Computed values

With LDA, we obtain for the $\mathrm{Si_{Bi}}$ defect in Na$_2$Li$_2$CaBi$_2$ in R$\bar{3}$m (1 in 8) (remark: doubtful: it includes the strain energy of another functional's geometry) a substitution energy of 1.92 eV.
With HSE, we obtain for the (010) surface of Cd2HgZn2S5 in Cm (6.0 Å film) a theoretical band gap of 2.67 eV.
Calculations on the La$_3$Ti$_2$N$_6$ (101) surface in I4/mmm (11.6 Å film) with HSE yield a work function of 4.36 eV.
With r²SCAN, we obtain for the $\mathrm{Tl_{Al}}$ defect in ScFe$_4$Ga$_4$Al$_4$ in I4/mmm (25% Tl) a density of states within about 0.4 eV of the Fermi level of 0.492 states/eV per atom, a spin polarisation near the Fermi level of -30.28 %, a net spin moment of the cell of 8.038 μB and a largest spin moment on one atom of 2.276 μB.
With GGA-PBEsol, we obtain for the (101) surface of MgSc5Pt4 in P4/mmm (9.8 Å film) a work function of 3.95 eV.
With GGA-PBEsol, we obtain for the HfZrCoNi (110) surface in Amm2 (3.8 Å film) a density of states within about 0.2 eV of the Fermi level of 1.095 states/eV per atom.
With r²SCAN, we obtain for the RuCo$_3$Cu (11$\bar{2}$0) surface in R3m (5.1 Å film) a net magnetic moment of 1.13 μB per atom.
With r²SCAN, we obtain for a sheet of Mo3Re2S7Te3 in Cm (1 layer) a theoretical smallest direct gap of 0.642 eV.
Calculations on the neutral $\mathrm{V_{Ti}}$ defect (next to 8 Al and 4 Ti) in Ti$_5$TaAl$_6$ in Cmmm (36-atom cell) with HISS yield a density of states within about 0.4 eV of the Fermi level of 0.461 states/eV per atom.
Calculations on the $\mathrm{Li_{Ga}}$ defect (10-fold site) in BaZn$_2$Ga$_6$ in P4/mmm (1 in 24) with r²SCAN yield a substitution energy of -0.94 eV.
With HSE, we obtain for the $\mathrm{Cd_{Mg}}$ defect in anti-bixbyite Mg$_3$N$_2$ (1 in 24) a theoretical widest gap near the Fermi level of 2.508 eV and a theoretical gap between filled and empty levels of 2.508 eV. As measured, undoped Mg3N2 (anti-bixbyite, Ia-3) has a band gap of 2.8 eV.
Calculations on BiSbIn6S12 in Pm with GGA-PBEsol yield a volume of 22.9 Å³ per atom.
Calculations on SrIn$_2$I$_4$ in C2/m with GGA-PBEsol (remark: without LO-TO splitting) yield a highest zone-center phonon frequency of 132 cm⁻¹.
With GGA-PBEsol, we obtain for BaGa$_4$O$_7$ in P6$_3$/m an elastic constant C33 of 259.8 GPa, an elastic constant C44 of 60.12 GPa, a Poisson's ratio (Hill average) of 0.300, a longitudinal speed of sound in a polycrystal of 6.330 km/s, a transverse speed of sound in a polycrystal of 3.386 km/s and an elastic Debye temperature of 482.1 K.
With EAM (force field), we obtain for the (010) surface of TiAl in Pmma (17.4 Å film) a surface energy of 1.13 J/m².
Calculations on SrMgZn$_3$O$_5$ in Cm with GGA-PBEsol yield a formation energy of -1.89 eV per atom.